DFT results

Compound	Case	Functional	Remark	Result
a-In–Ga–Zn–O with cation ratio In:Ga:Zn = 1:4:1	O atom (neighbours Ga at 1.89 Å (which has 4 O), Ga at 1.93 Å (4 O), Ga at 1.93 Å (4 O)), melt-quench model no. 1, without defects	LAK ΔSCF on r2SCAN geometries	not checked against measurements; a learned potential made the glass	O 1s BE shift vs. mean O BE of the defect-free film 1.00 eV
hydroxylated m-HfO2(-111) slab with 2.3 singly coordinated and 2.3 bridge-bonded OH groups per nm² of surface	O atom (bonded to C; accepting an H bond from O; one of 2 alike) of intact adsorbed Mo(CO)6, at a coverage of 0.76/nm²	PBEsol ΔSCF on r2SCAN+rVV10 geometries	not checked against measurements; a bond of the surface opens	core-level O 1s binding-energy shift (relative to O bonded to C in gaseous hexacarbonylmolybdenum) -1.46 eV
Hf0.5Zr0.5O2/SiO2/(001) Si heterostructure	O atom (bonded to 2 Si at 1.65 to 1.66 Å with an angle of 139°; 2.6 Å from the defect's centre; 2.9 Å into the amorphous SiO2 from the Si/SiO2 interface at the channel's upper face) at an O vacancy (charge 0; 2.2 Å into the amorphous SiO2 from the Si/SiO2 interface at the channel's upper face) in a stack	HSE06 ΔSCF	atoms' shifts narrowly missed their lab check; one small model of the interface	change in the same atom's O 1s binding energy on introducing the defect -0.38 eV
amorphous In2O3	O atom (neighbours In at 2.08 Å (which has 5 O), In at 2.09 Å (6 O), In at 2.21 Å (5 O); 3.62 Å from the defect) at an O vacancy holding one H (charge +1; as H on metal; the missing O was bonded to 3 In; nearest metals In at 2.1 Å, In at 2.3 Å, In at 3.1 Å, In at 3.7 Å and In at 3.9 Å)	HSE06 ΔSCF on r2SCAN geometries	not checked against measurements; a learned potential made the glass; includes a lasting rearrangement of the glass; without the cell's charged background, about 0.2 eV higher per unit of positive charge	O 1s BE shift vs. mean O BE of the defect-free film -0.27 eV
AlN (aluminum nitride)	O at the N position next to O at the N position, charge 0, atom: O with 3 Al at 1.82 to 1.86 Å, part of the defect	HSE06 ΔSCF on r2SCAN geometries	such values missed their lab check	ΔEB(O 1s) relative to O_N (q = +1) -1.56 eV
a-In–Ga–Zn–O with cation ratio In:Ga:Zn = 1:3:2	hydroxyl's O at interstitial H (charge -1; with two electrons trapped on metals)	HSE06 ΔSCF on r2SCAN geometries	a learned potential made the glass; without the cell's charged background, about 0.2 eV higher per unit of positive charge; some sites may ionize in a larger cell; some sites include a lasting rearrangement of the glass; most sites are probably less stable than at charge +1	O 1s XPS binding-energy shift from the element's mean in the defect-free film (21-site average) 0.84 eV; Eb(O 1s, lowest of 21 sites) − Eb(O 1s, defect-free film mean) -0.25 eV; O 1s core-level shift (CLS) from the mean O 1s BE of the defect-free film, maximum across 21 sites 1.63 eV; O 1s XPS binding energy shift from the oxygen average of the defect-free film, mean of the 7 sites coordinated to 1 Ga and 1 Zn 0.88 eV; mean O 1s core-level binding-energy shift over the 3 sites bonded to 1 In, 1 Ga and 1 Zn (relative to the O mean in the defect-free film) 0.18 eV
HfO2/SiO2/(001) Si heterostructure	O atom (bonded to 2 Si at 1.62 to 1.64 Å with an angle of 177°; 2.6 Å from the defect's centre; 0.2 Å into the Si from the Si/SiO2 interface at the channel's lower face) at an O vacancy (charge 0; 0.9 Å into the amorphous SiO2 from the Si/SiO2 interface at the channel's lower face) in a stack	HSE06 ΔSCF	atoms' shifts narrowly missed their lab check; one small model of the interface; includes this model's interface dipole	ΔBE of O 1s (reference: mean line inside the a-SiO2 on top of the channel, defect absent) -1.32 eV
adsorbate-free Mo (110) facet	O atom (bonded to C; one of 3 alike) of intact adsorbed Mo(CO)6, at a coverage of 0.89/nm²	r2SCAN ΔSCF on r2SCAN+rVV10 geometries	not checked against measurements; partly dissociated, with a bond stretched by over 18%; a charge-transfer final state, so the main line may lie higher	shift in oxygen 1s binding energy, referred to the vacuum level by adding the adsorbate-free surface's work function, from that of oxygen bonded to carbon in molybdenum hexacarbonyl vapor -2.51 eV; final-state (screening) part of the O 1s shift (relative to O bonded to C in gaseous hexacarbonylmolybdenum, after adding the adsorbate-free surface's work function) -2.16 eV